According to HSE, Cu$_2$GeSeTe$_2$(100) surface [Imm2] (8.5 Å slab) (remark: doubtful: it includes the strain energy of another functional's geometry) has a surface energy of 0.31 J/m².
At the AM05 level, a neutral As-on-Sb antisite in AsIn$_4$PSb$_2$ [I$\bar{4}$2m] (32-atom host supercell, chemical potentials taken from the elemental phases) (remark: doubtful: it includes the strain energy of another functional's geometry) shows a formation energy of -0.28 eV.
At the r²SCAN level, a (101) slab of Hf-Zn compound Hf$_3$Zn$_2$ [P4/mmm] (9.5 Å slab) shows a work function of 4.03 eV.
According to r²SCAN, Sc$_3$Se$_2$Si [Immm] has a formation energy of -1.56 eV per atom.
According to HSE, Cu incorporated on the Ni sublattice in YNiSi (yttrium nickel silicide) [I4$_1$md] (substitution level 1/10) has a substitution energy of 0.49 eV.
According to r²SCAN, Ag substituting for Rh in ScMnRh2 [P4/mmm] (1 in 16) has a substitution energy of 1.17 eV.
At the LDA level, the Ru-Os-Pd compound RuOs$_2$Pd$_4$ [C2/m] (remark: doubtful: it includes the strain energy of another functional's geometry) shows an energy of mixing from Os3Pd4 and Ru3Pd4 in the C2/m structure of -2.778 meV/atom.
According to DD-RSH-CAM, Y2ScN3 [Cmc21] has a computed widest gap near the Fermi level of 2.304 eV and a computed gap between filled and empty levels of 2.304 eV.
According to HSE, a (001) slab of Pd-Ag compound Pd$_4$Ag$_3$ [I4/mmm] (14.0 Å slab) has a work function of 4.31 eV.
According to LDA, a (110) slab of Co-Pt-Cu compound CoPt$_2$Cu [P4/mmm] (7.6 Å slab) has a work function of 5.48 eV.
According to HSE, a (010) slab of Mn-Ni compound MnNi$_5$ [Cmmm] (20.9 Å slab) (remark: doubtful) has a work function of 4.06 eV.
According to GGA-PBEsol, a (001) slab of Ti-Ta-Nb compound Ti$_2$TaNb$_8$ (around 12 Å in thickness, indices relative to the ordered structure's axes, outermost Nb exchanged for Sc) has a mean distance to the nearest neighbour of 2.707 Å, a height between the outermost atoms of 11.89 Å and a distance from a replaced site to the nearest atom of the rest of the film of 2.870 Å.
At the HSEsol level, the (001) surface of SrLaAu3 [Cmcm] (9.1 Å film) (remark: doubtful: it includes the strain energy of another functional's geometry) shows a surface energy of 0.92 J/m².
At the AM05 level, Ti$_5$TaAl$_2$C$_4$ (titanium tantalum aluminum carbide) [P$\bar{3}$m1] shows a density of states within about 0.4 eV of the Fermi level of 0.354 states/eV per atom.
According to HISS, AsAu$_2$RbS$_4$ [I222] has a computed smallest direct gap of 2.836 eV and a hole mass (harmonic mean over directions) of 0.749 m_e.
According to r²SCAN, the (110) surface of Ni2P2O7 [C2/m] (9.9 Å film) (remark: not the ground state) has a net magnetic moment of 0.36 μB per atom.